Simulation summary

DFT (PBEsol) run on Cd4S3O (P-43m) finished: E_mix (ref. CdO and CdS, both F-43m) = 39.89 meV per atom